{"compound": "Zn2SeTe", "space_group": "P-4m2, #115", "method": "DFT-LDA", "theoretical bandgap [eV]": 0.77, "measured": "ZnSe0.5Te0.5 (alloy, F-43m): band gap 2.3 eV"}
{"compound": "Bi2Te2S", "space_group": "R-3m, #166", "system": "+3.6% equibiaxial strain in (0001), other strain components zero", "method": "PBEsol+D3(BJ)", "ΔE vs. the undeformed cell [meV atom⁻¹]": 25.89, "average in-plane stress (tensile positive) [GPa]": 3.623}
{"compound": "Cr2HfAlN4", "space_group": "P2/m", "method": "WC", "D(E) averaged from about 0.2 eV below to about 0.2 eV above EF [states/eV per atom]": 0.180, "degree of spin polarisation around EF [%]": -68.49, "largest on-site spin moment [μB]": 2.143}
{"compound": "KBa4Sb3O", "space_group": "I4/mcm", "system": "+2% uniaxial strain along [001]", "method": "MACE-MPA-0 (machine-learned potential)", "volume per atom [Å³/atom]": 36.8}